DFT results

Calculations on a (110) slab of CdZnS₂ [I-42d] (thickness t = 4.0 Å) with MACE-MPA-0 (machine-learned potential) yield a surface energy of 0.29 J/m².
With HISS, we obtain for RuRh₄Pt₇ [P-3m1] a density of states within about 0.4 eV of the Fermi level of 1.003 states/eV per atom.
With HSE06, we obtain for a (100) slab of BaGaAlTe₄ [P4/nbm] (thickness t = 16.8 Å) a theoretical band gap of 2.07 eV.
Calculations on Mn₂Fe₄Co [R3m] with MEAM (force field) yield a shear modulus (Hill average) of 49.18 GPa, a Young's modulus (Hill average) of 134.5 GPa, an elastic constant C11 of 253.8 GPa, an elastic constant C12 of 131.8 GPa, an elastic constant C13 of 116.9 GPa and an elastic constant C33 of 283.4 GPa.
With PBEsol, we obtain for the (11-20) surface of TiIr2RhAl4 [R-3m] (8.5 Å film) (remark: not the ground state; doubtful) a largest spin moment on one atom of 0.000 μB.
With PBEsol, we obtain for a Co_Cu center (site 1 of 2) in Y-124 (Y-124) (25% Co-doped) (remark: doubtful) a net spin moment of the cell of 1.998 μB and a largest spin moment on one atom of 1.527 μB.
With BEEF-vdW, we obtain for V₄N₃ [Fmmm] a density of states within about 0.4 eV of the Fermi level of 0.666 states/eV per atom.
Calculations on V₅Si [Cmmm] with HSE12s yield a theoretical band gap of 0.00 eV.
Calculations on Ag₂InGaGeO₆ [C2] with r2SCAN yield a hole mass (harmonic mean over directions) of 1.807 m_e, a shear modulus (Hill average) of 33.12 GPa, a Young's modulus (Hill average) of 90.08 GPa, an energy of mixing from Ag2In2GeO6 and Ag2Ga2GeO6 in the C2/m structure of 14.73 meV/atom, a Poisson's ratio (Hill average) of 0.360 and a longitudinal speed of sound in a polycrystal of 4.904 km/s.
With HSE06, we obtain for a (11-20) slab of Ti₂RhC [R-3m] (thickness t = 5.9 Å) a theoretical band gap of 0.00 eV.
Calculations on Cd2Zn5HgS2Te6 [Amm2] with r2SCAN yield a formation energy of -0.57 eV per atom.
With r2SCAN, we obtain for a Vac_Fe× center (10-fold site) in YTi₂Fe₉ [R-3m] (36-site supercell) (remark: doubtful) a mean outward shift of the defect site's first shell of neighbours of -0.017 Å and a largest shift of a host atom of 0.169 Å.
Calculations on Ti₂GeO₆ [P4₂/mnm] with PBEsol yield an electron effective mass of 1.12 electron masses.
Calculations on LaCuIrGe2 [I-4m2] with PBEsol (remark: without LO-TO splitting) yield a highest zone-center phonon of 230 cm⁻¹.
With HSE06, we obtain for a neutral Ta vacancy (next to 7 Al, 5 Cu and 4 Ta) in Ta3WCu4Al4 [Cm] (36-atom cell) a density of states within about 0.4 eV of the Fermi level of 0.324 states/eV per atom.
Calculations on PdPt₃Ni₄Sn₈ [I4mm] with PBEsol yield a density of states within about 0.4 eV of the Fermi level of 0.378 states/eV per atom.